When interstitial Li in organosilicate glass (SiCOH) with a CH3/Si ratio of 2/3 (charge +1, mean over cells) is calculated with r2SCAN (remark: the glass is a bond-switching model), the Bader charge of Li (at the start of migration) is 0.91 e, the net spin moment (at the start of migration) is 0 μB, the distance from Li to its nearest atom (at the start of migration) is 1.96 Å and the strain energy of the glass (at the start of migration) is 0.64 eV.
When the gas-phase dissociative ionization e⁻ + Al(OMe) → Al + OCH3⁺ (rearranged) + 2 e⁻ is calculated with r²SCAN-D4//ωB97X-D3(BJ) (remark: not checked against measurements), the thermochemical threshold energy at 0 K is 12.24 eV.
We ran r²SCAN-D4//ωB97X-D3(BJ) on the gas-phase dissociative ionization e⁻ + InOBr → InO + Br⁺ + 2 e⁻ (remark: not checked against measurements) and found that its thermochemical threshold energy at 0 K is 14.70 eV.
We ran rev-vdW-DF2//r²SCAN+rVV10 on GeCl4 adsorbed on amorphous SiO2 with 4.1 OH per nm² (1.45 nm² cell) (remark: not checked against measurements; one patch of a glass that a learned potential made; the reference surface relaxed to a lower form; the slab has a lower form) and found that its molecular adsorption energy (negative if bound) is -0.56 eV.
We ran rev-vdW-DF2 on the reaction Ru(acac)2(CO)2(g) + SiH3CH3(g) → RuSi(s) + 7/5 CH2CCCCH2(g) + 6 CO(g) + 36/5 H2(g) (acac: acetylacetonate) (remark: this method missed its lab check, putting depositions too far uphill) and found that its electronic reaction energy is 13.27 eV, its reaction free energy with each gas at 1 bar (200 °C) is 2.96 eV, its reaction free energy with each gas at 1 bar (300 °C) is 1.19 eV and its reaction free energy with each gas at 1 bar (400 °C) is -0.59 eV.
When a free-standing (-101) film of 8 cation layers cut from monoclinic (P21/c) HfO2 (with 5 H2O taken up on each face per 35 Å² cell) is calculated with r²SCAN+rVV10 (remark: not checked against measurements; some molecules are loosely bound and turn easily; sensitive to the arrangement of H), the change from the bulk in the spacing between cation layers 1 and 2 (counted from the face with the higher vacuum level) is -4.0 %, the change from the bulk in the spacing between cation layers 2 and 3 (counted from the face with the higher vacuum level) is 1.2 %, the change from the bulk in the spacing between cation layers 3 and 4 (counted from the face with the higher vacuum level) is 0.1 %, the change from the bulk in the spacing between cation layers 4 and 5 (counted from the face with the higher vacuum level) is -0.3 %, the change from the bulk in the spacing between cation layers 5 and 6 (counted from the face with the higher vacuum level) is 0.2 % and the change from the bulk in the spacing between cation layers 6 and 7 (counted from the face with the higher vacuum level) is 2.5 %.
When a Si_{Ge} center in cristobalite-like GeSe2 [I-42d] (with the pure elements as reservoirs) is calculated with HSE06 (remark: not checked against measurements), the formation energy with Fermi level in mid gap is -0.62 eV, the most stable charge with Fermi level in mid gap is 0.00 e and the formation energy with Fermi level at valence band top (charge 0) is -0.62 eV.
We ran PBEsol on antisite disorder in Os2Al3 [I4/mmm] (long-range order parameter 0.75, where 1 is ordered and 0 random, begun with parallel moments) and found that its shortest distance from Os to the nearest Os is 2.44 Å, its shortest distance from Os to the nearest Al is 2.38 Å and its shortest distance from Al to the nearest Al is 2.52 Å.
When the gas-phase reaction ZrCl3(NMe2) → ZrCl2(NMe2) + Cl is calculated with a collision-limit estimate on PBE0-D3(BJ) (remark: not checked against measurements), the log10 of an upper bound on the high-pressure rate constant in s⁻¹ (200 °C) is -36.6, the log10 of an upper bound on the high-pressure rate constant in s⁻¹ (300 °C) is -27.3 and the log10 of an upper bound on the high-pressure rate constant in s⁻¹ (400 °C) is -20.8.
We ran transition-state theory on ωB97M(2)//PBE0-D3(BJ) with Lindemann falloff on the gas-phase reaction Al(C2H5)2(dmap) → AlH(C2H5)(dmap) + C2H4 (dmap: 1-dimethylamino-2-propoxide) (remark: the same calculation in ωB97M-V missed its lab check on main-group rates) and found that its log10 of the rate constant in s⁻¹ (300 °C, in 100 Pa of N2) is -6.4.
When the aqueous cleavage of the Si-H bond of SiF3-H by HF (3 further explicit waters, etchant at 1 mol/L, associative path) is calculated with r²SCAN-D4/SMD//B3LYP-D4 (remark: this method missed its lab check), the Gibbs energy barrier at 25 °C (largest rise from the reactants or any minimum reached first) is 34.2 kJ/mol and the log10 of the Eyring rate per bond in s⁻¹ (25 °C, 1 mol/L of etchant) is 6.8.
When a nearest-neighbor Ti_{Si}–H_{i} pair in β-Si3N4 (charge -1, atom: Si with 4 N at 1.65 to 1.74 Å, 3.0 Å from the defect) is calculated with PBEsol ΔSCF on r²SCAN geometries (remark: such values missed their lab check; the frozen core may make Si's shifts 10 to 20% too large), the core-level Si 2p binding-energy shift (relative to the perfect crystal) is -0.97 eV.